Computed values

We ran transition-state theory on rev-vdW-DF2//r²SCAN+rVV10 on bis(acetylacetonato)dicarbonylruthenium adsorbed on a full inhibitor layer of acetic acid (bound by AcOH + OH* → C2H3O2* + H2O; 0.7 per nm²) on methyl-functionalized amorphous SiO$_2$ (model of SiOCH) with 2.8 Si-CH$_3$/nm² and 1.4 OH/nm² (surface cell area 1.45 nm², p = 10 Pa) (remark: not checked against measurements; crowded by its periodic images; one patch of a glass that a learned potential made; the slab may have a lower form; with estimated vibrations) and found that its log10 of the equilibrium fractional coverage by the intact molecule at 250 °C, ignoring reactions is -7.2.
We ran transition-state theory on HSE06-D3(BJ)//r²SCAN+rVV10 on methoxo(methyl)bis(methylcyclopentadienyl)hafnium adsorbed on a full inhibitor layer of ethanol (bound by EtOH + OH* → C2H5O* + H2O; 5.9 per nm²), less one molecule per cell, on a-HfO$_2$ with an OH site density of 6.7 sites/nm² (surface cell area 1.19 nm², p = 10 Pa) (remark: not checked against measurements; one patch of a glass that a learned potential made; with estimated vibrations) and found that its log10 of the equilibrium fractional coverage by the intact molecule at 250 °C, ignoring reactions is -5.8.
When MoCl5 adsorbed on a full inhibitor layer of phenol (bound by phenol → C6H5O* + ½ H2; 5.6 per nm²), less one molecule per cell, on clean (100) surface of TiN (surface cell area 1.78 nm², p = 10 Pa) is calculated with transition-state theory on rev-vdW-DF2//r²SCAN+rVV10 (remark: not checked against measurements; each molecule is taken to wait as the bound ion; its electronic state is in doubt; the adsorbed precursor has a lower state, perhaps behind a barrier; the adsorbed precursor is ionized, so this holds only at about one per cell; with estimated vibrations), the log10 of the equilibrium fractional coverage by the intact molecule at 400 °C, ignoring reactions is -1.5.
When MoCl5 adsorbed on a full inhibitor layer of pinacolborane (bound by HBpin → BC6H12O2* + ½ H2; 2.7 per nm²) on clean (110) facet of W (surface cell area 1.48 nm², p = 10 Pa) is calculated with transition-state theory on rev-vdW-DF2//r²SCAN+rVV10 (remark: not checked against measurements; each molecule is taken to wait as the bound ion; it binds more strongly between the inhibitors; the adsorbed precursor is ionized, so this holds only at about one per cell; with estimated vibrations), the log10 of the equilibrium fractional coverage by the intact molecule at 400 °C, ignoring reactions is -0.5.